Simulation summary

Crystal & Space group & Case & Method & Result & expt. \\
\hline
cubic magnesium silicide & - & start: r²SCAN & GW (G₀W₀@r²SCAN) & calculated bandgap energy 0.77 eV & band gap = 0.78 eV (antifluorite, indirect, extrapolated to 0 K, electrical measurements) \\
As1 Sb1 Te3 & R3m & - & r²SCAN+D4 & magnetic moment 0.00 Bohr magnetons per atom & - \\